Computed values

trigonal TiNb3C2As2 (space group P3m1) / PET-MAD-S 1.6 (machine-learned potential) / min. optical phonon freq. at Γ (imag. as negative) 107.7 cm⁻¹
tetragonal CoPt4 (space group I4/m) / MEAM (force field) / min. optical phonon freq. at Γ (imag. as negative) 110.6 cm⁻¹
monoclinic ordered In0.2Ga0.6Al0.2P (space group Cm) / DFT-PBEsol / min. optical phonon freq. at Γ (imag. as negative) 67.24 cm⁻¹
orthorhombic TaPt2Pd (space group Pmmn) / PET-OMAD-S (machine-learned potential) / min. optical phonon freq. at Γ (imag. as negative) 90.24 cm⁻¹